HSE06 on r²SCAN geometries predicts that Se-doped BP (F-43m, 6.7×10²⁰ cm⁻³, 1.56% of P sites substituted) (periodic array of neutral dopants, at the undoped r2SCAN lattice, no spin-orbit coupling) (remark: not checked against measurements) has a dopant scattering strength for electrons 0.04 eV from the band edge at scattering vector 0.69 Å⁻¹, as rms matrix element times cell volume of 6 eV Å³. r²SCAN on r²SCAN+rVV10 geometries predicts that Br-substituted 2H-WSe<sub>2</sub> (P63/mmc, 2.08% of Se replaced, N_Br = 6.7×10²⁰ cm⁻³) (bulk layered crystal, periodic array of neutral dopants, at the undoped r2SCAN+rVV10 lattice, no spin-orbit coupling) (remark: not checked against measurements) has a dopant scattering strength for electrons 0.01 eV from the band edge at scattering vector 0.64 Å⁻¹, as rms matrix element times cell volume of 45 eV Å³. TASK on r²SCAN+rVV10 geometries predicts that Br-doped HfS<sub>2</sub> (P3̅m1), 2.08% Br_S, 6.2×10²⁰ cm⁻³ (bulk layered crystal, periodic array of neutral dopants, at the undoped r2SCAN+rVV10 lattice, no spin-orbit coupling) (remark: not checked against measurements) has a dopant scattering strength for electrons 0.00 eV from the band edge at scattering vector 1.00 Å⁻¹, as rms matrix element times cell volume of 32 eV Å³. HSE06 on r²SCAN+rVV10 geometries predicts that 2H-MoSe2 (P63/mmc) with W on 4.17% of the Mo sites (6.7×10²⁰ cm⁻³) (bulk layered crystal, periodic array of neutral dopants, at the undoped r2SCAN+rVV10 lattice, no spin-orbit coupling) (remark: not checked against measurements) has a dopant scattering strength for electrons 0.01 eV from the band edge at scattering vector 0.63 Å⁻¹, as rms matrix element times cell volume of 6 eV Å³. HSE06 on r²SCAN geometries gives AlN (P63mc) with B on 2.78% of the Al sites (1.3×10²¹ cm⁻³) (periodic array of neutral dopants, at the undoped r2SCAN lattice, no spin-orbit coupling) (remark: not checked against measurements) a dopant scattering strength for electrons 0.80 eV from the band edge at scattering vector 0.63 Å⁻¹, as rms matrix element times cell volume of 38 eV Å³. r2SCAN meta-GGA gives InGaZnO4 (R3m) with W on 4% of the Zn sites (4.9×10²⁰ cm⁻³) (crystal with Ga and Zn in separate layers, periodic array of neutral dopants, at the undoped r2SCAN lattice, site symmetry 3m, no spin-orbit coupling) (remark: not checked against measurements) a dopant scattering strength for electrons 0.80 eV from the band edge at scattering vector 0.50 Å⁻¹, as rms matrix element times cell volume of 68 eV Å³. LAK on r²SCAN geometries gives wurtzite CdSe, space group P6₃mc (No. 186), doped with Br at 2.78% of the Se sites (4.9×10^20 cm^-3) (periodic array of neutral dopants, at the undoped r2SCAN+rVV10 lattice, no spin-orbit coupling) (remark: not checked against measurements) a dopant scattering strength for electrons 0.98 eV from the band edge at scattering vector 0.45 Å⁻¹, as rms matrix element times cell volume of 54 eV Å³. LAK on r²SCAN geometries gives P6_3mc ZnO with a substitutional Cd_Zn concentration of 5.9×10²⁰ cm⁻³ (1.39% of Zn sites) (periodic array of neutral dopants, at the undoped r2SCAN lattice, no spin-orbit coupling) (remark: not checked against measurements) a dopant scattering strength for electrons 0.54 eV from the band edge at scattering vector 0.40 Å⁻¹, as rms matrix element times cell volume of 43 eV Å³. LAK on r²SCAN geometries predicts that cubic SrTiO<sub>3</sub> (Pm-3m) doped with Hf on 12.5% of the Ti sites (2.1×10²¹ cm⁻³) (periodic array of neutral dopants, at the undoped r2SCAN lattice, no spin-orbit coupling) (remark: not checked against measurements; forms that distort the whole host were lower) has a dopant scattering strength for electrons 0.09 eV from the band edge at scattering vector 0.80 Å⁻¹, as rms matrix element times cell volume of 86 eV Å³. TASK on r²SCAN geometries gives In2O3 (Ia-3) with Ti on 1.56% of the In sites (4.8×10²⁰ cm⁻³) (periodic array of neutral dopants, site beside 6 O, at the undoped r2SCAN lattice, site symmetry 2, no spin-orbit coupling) (remark: not checked against measurements; another form is close in energy, and other methods may prefer it) a dopant scattering strength for electrons 0.99 eV from the band edge at scattering vector 0.54 Å⁻¹, as rms matrix element times cell volume of 88 eV Å³. TASK on r²SCAN geometries gives heavily tantalum-doped β-Ga<sub>2</sub>O<sub>3</sub> (C2/m) with dopants occupying 4.17% of the gallium sites (1.6×10²¹ atoms/cm³) (periodic array of neutral dopants, site beside 6 O, at the undoped r2SCAN lattice, site symmetry m, no spin-orbit coupling) (remark: not checked against measurements; dopant states pin the Fermi level, so the carrier count is an estimate) a dopant scattering strength for electrons 1.21 eV from the band edge at scattering vector 0.67 Å⁻¹, as rms matrix element times cell volume of 26 eV Å³. LAK on r²SCAN geometries predicts that heavily doped β-Ga<sub>2</sub>O<sub>3</sub> (C2/m) in which As occupies 1.67% of the Ga positions (N_As = 6.3×10²⁰ cm⁻³) (periodic array of neutral dopants, site beside 6 O, at the undoped r2SCAN lattice, site symmetry m, no spin-orbit coupling) (remark: not checked against measurements; another form is close in energy, and other methods may prefer it) has a dopant scattering strength for electrons 0.92 eV from the band edge at scattering vector 0.56 Å⁻¹, as rms matrix element times cell volume of 120 eV Å³. TASK on r²SCAN geometries predicts that In<sub>2</sub>O<sub>3</sub>:H (Ia-3, [H] = 4.8×10²⁰ cm⁻³, 1.04% of O sites) (periodic array of neutral dopants, at the undoped r2SCAN lattice, no spin-orbit coupling) (remark: not checked against measurements) has a dopant scattering strength for electrons 0.99 eV from the band edge at scattering vector 0.54 Å⁻¹, as rms matrix element times cell volume of 150 eV Å³. LAK on r²SCAN+rVV10 geometries predicts that hexagonal MoSe<sub>2</sub> (2H, P63/mmc) with 6.25% Te occupancy of the Se site (2.0×10²¹ Te atoms/cm³) (bulk layered crystal, periodic array of neutral dopants, at the undoped r2SCAN+rVV10 lattice, no spin-orbit coupling) (remark: not checked against measurements) has a dopant scattering strength for electrons 0.03 eV from the band edge at scattering vector 1.10 Å⁻¹, as rms matrix element times cell volume of 11 eV Å³. TASK on r²SCAN geometries predicts that ZnO (P63mc) with H on 1.39% of the O sites (5.9×10²⁰ cm⁻³) (periodic array of neutral dopants, at the undoped r2SCAN lattice, no spin-orbit coupling) (remark: not checked against measurements) has a dopant scattering strength for electrons 0.54 eV from the band edge at scattering vector 0.40 Å⁻¹, as rms matrix element times cell volume of 110 eV Å³. TASK on r²SCAN geometries gives BAs (F-43m) with C on 1.56% of the B sites (5.7×10²⁰ cm⁻³) (periodic array of neutral dopants, at the undoped r2SCAN lattice, no spin-orbit coupling) (remark: not checked against measurements; its carriers are neither clearly free nor bound) a dopant scattering strength for electrons 0.01 eV from the band edge at scattering vector 0.66 Å⁻¹, as rms matrix element times cell volume of 89 eV Å³.